First-principles data

[SCAN+rVV10] tetragonal Mg5SrY4 (space group P4/mmm), neutral Mg-site vacancy (site 3 of 3), 40 atoms per supercell, pure elements as reference (remark: doubtful: it includes the strain energy of another functional's geometry): defect formation enthalpy ΔHf = 1.82 eV
[MACE-MPA-0 (machine-learned potential)] hexagonal Cu3Pd (space group P6_3/mmc), neutral interstitial N atom, 24-atom cell, Pd-rich growth conditions: defect formation enthalpy ΔHf = 1.74 eV
[HSE06] Zr2Pd9Cu (space group P4/mmm), neutral Cu-on-Pd antisite (site 2 of 4), 24-atom cell, from the pure elements (remark: doubtful: it includes the strain energy of another functional's geometry): defect formation enthalpy ΔHf = 0.68 eV
[PET-OMat-S (machine-learned potential)] MnPt7 (space group I4/mmm), neutral Pt vacancy (site 1 of 3), 32-atom cell, Mn-rich: defect formation enthalpy ΔHf = 0.77 eV
[PBEsol] tetragonal Br2Cl4Cs2Te (space group I4/mmm), neutral Cl-site vacancy, 36 atoms per supercell, pure elements as reference: defect formation enthalpy ΔHf = 1.97 eV
[SevenNet-l3i5 (machine-learned potential)] Hf7ZrN6 (space group Pm), neutral O interstitial, 28-atom cell, from the pure elements: defect formation enthalpy ΔHf = -4.49 eV
[PBEsol] hexagonal CePbRh (space group P-62m), neutral Ce on the Rh site (next to 3 Ce and 6 Pb), 27 atoms per supercell, pure elements as reference: defect formation enthalpy ΔHf = 2.32 eV
[PET-OMat-S+D3(BJ) (machine-learned potential)] Bi2Sb2S3 (space group R-3m), neutral S vacancy (6-fold site), 28-atom cell, from the pure elements: defect formation enthalpy ΔHf = 2.16 eV
[BEEF-vdW] monoclinic AlAsInSb (space group Cm), neutral As-site vacancy (site 3 of 4), 32 atoms per supercell, pure elements as reference (remark: doubtful: it includes the strain energy of another functional's geometry): defect formation enthalpy ΔHf = 2.38 eV
[r2SCAN] In2Ga5Sb7 (space group P1), neutral Li interstitial, 28-atom cell, from the pure elements (remark: doubtful): defect formation enthalpy ΔHf = -0.06 eV
[r2SCAN+SOC] ZnIr2Sn2 (space group P-3m1), neutral C interstitial, 30-atom cell, from the pure elements (remark: doubtful: it includes the strain energy of another functional's geometry): defect formation enthalpy ΔHf = 2.82 eV
[PBEsol] tetragonal Al6CrTi (space group P4/mmm), neutral Cr-site vacancy, 32 atoms per supercell, pure elements as reference: defect formation enthalpy ΔHf = 1.02 eV
[PET-OMat-S (machine-learned potential)] trigonal N4Y3Zr2 (space group P-3m1), neutral Zr-site vacancy, 36 atoms per supercell, pure elements as reference: defect formation enthalpy ΔHf = 4.59 eV
[PBEsol] D022 MoNi3 (space group I4/mmm), neutral Mo vacancy, 36-atom cell, Mo-rich: defect formation enthalpy ΔHf = 1.72 eV
[r2SCAN+D3(BJ)] orthorhombic AuKRbSb (space group Ama2), neutral interstitial H atom, 32 atoms per supercell, pure elements as reference: defect formation enthalpy ΔHf = 1.20 eV
[HSE06] tetragonal Ge2Nb3 (space group P4/mbm), neutral Nb on the Ge site, 30-atom cell, Ge-rich growth conditions (remark: doubtful: it includes the strain energy of another functional's geometry): defect formation enthalpy ΔHf = 3.73 eV